With RPBE, we obtain for a Ga dangling bond (backed by two As and one O) near the interface of Al2O3 on cation-terminated In0.5Ga0.5As(001) (0.5 Å into the In0.5Ga0.5As from interface 1, the upper cation-terminated (001) face of In0.5Ga0.5As against Al2O3, total charge 0, reaction: among the atoms of Ga• + NH3, a step that breaks N-H and forms Ga-H and Al-O) (remark: one path at one site in one model; not checked against measurements) a ΔEIS vs. DB⁰ + NH₃(g) of 0.34 eV.